Calculated properties

compound; space group; functional; remark; energy of mixing from Cd2Zn4STe5 and Cd2Zn4SSe5 in the Cm structure [meV/atom]
Cd2Zn4STeSe4; Cm; revPBE0; doubtful: it includes the strain energy of another functional's geometry; 10.87